{"formula": "ZnAg2GeTe4", "sg": "I-4", "xc": "DFT (r2SCAN)", "mean atomic volume [A^3/atom]": 30.5}
{"formula": "LaAgTi2O6", "sg": "Pc", "xc": "r²SCANh", "mean atomic volume [A^3/atom]": 11.7}